DFT results

crystal & space group & case & method & remark & result \\
\hline
orthorhombic W$_{4}$CoCuAl$_{10}$ & Pmmm, orthorhombic & Ge-for-Al substitution (Ge$_{Al}$) (next to 6 Al, 1 Co, 1 Cu and 4 W), 10% Ge & PBEsol+DMFT & - & largest screened d-shell local moment in the paramagnetic phase 0.985 μ_B; max. d-shell μ$_{inst}$ 1.576 μ_B \\
NaFeP & P4/nmm & (101) surface, 6.5 Å film & PBEsol+DMFT & - & largest screened d-shell local moment in the paramagnetic phase 1.645 μ_B; max. d-shell μ$_{inst}$ 2.127 μ_B \\
tetragonal Ti$_{4}$CoZn$_{3}$ & P4/mmm, tetragonal & neutral vacant Co site (Va$_{Co}$), 32-atom cell & PBEsol+DMFT & - & largest screened d-shell local moment in the paramagnetic phase 0.385 μ_B; max. d-shell μ$_{inst}$ 1.751 μ_B \\
tetragonal HfNb$_{2}$Si$_{2}$ & P4/mbm, tetragonal & - & PBEsol+DMFT & - & largest screened d-shell local moment in the paramagnetic phase 0.062 μ_B; max. d-shell μ$_{inst}$ 1.710 μ_B; m*/m$_{band}$ 1.058 \\
tetragonal Fe$_{3}$Pt$_{4}$Cu & P4/mmm, tetragonal & - & PBEsol+DMFT & - & largest screened d-shell local moment in the paramagnetic phase 2.585 μ_B; max. d-shell μ$_{inst}$ 2.818 μ_B \\
orthorhombic CuNi$_{2}$Ag$_{3}$Al$_{2}$ & Pmm2, orthorhombic & - & PBEsol+DMFT & - & largest screened d-shell local moment in the paramagnetic phase 0.092 μ_B; max. d-shell μ$_{inst}$ 0.975 μ_B; m*/m$_{band}$ 1.339 \\
orthorhombic CrSi$_{2}$ (chromium disilicide) & Fddd, orthorhombic & - & PBEsol+DMFT & - & largest screened d-shell local moment in the paramagnetic phase 0.000 μ_B; max. d-shell μ$_{inst}$ 1.823 μ_B \\
monoclinic CrPt$_{4}$ & C2/m, monoclinic & - & PBEsol+DMFT & - & largest screened d-shell local moment in the paramagnetic phase 2.909 μ_B; max. d-shell μ$_{inst}$ 3.339 μ_B \\
orthorhombic Hf$_{6}$MnVN$_{2}$ & Amm2, orthorhombic & - & PBEsol+DMFT & - & largest screened d-shell local moment in the paramagnetic phase 2.817 μ_B; max. d-shell μ$_{inst}$ 3.168 μ_B \\
tetragonal V$_{2}$Se & P4/nmm, tetragonal & 2D sheet, 2 layers & PBEsol+DMFT & - & largest screened d-shell local moment in the paramagnetic phase 0.293 μ_B; max. d-shell μ$_{inst}$ 1.907 μ_B; m*/m$_{band}$ 1.307 \\
(001) wolframite-type nickel molybdate surface & P2/c, monoclinic & 9.7 Å film & PBEsol+DMFT & not the ground state & largest screened d-shell local moment in the paramagnetic phase 1.834 μ_B; max. d-shell μ$_{inst}$ 1.888 μ_B \\
VPt3 & Pm-3m & Al substituting for V, 1 in 8 & PBEsol+DMFT & - & largest screened d-shell local moment in the paramagnetic phase 1.339 μ_B; max. d-shell μ$_{inst}$ 2.202 μ_B \\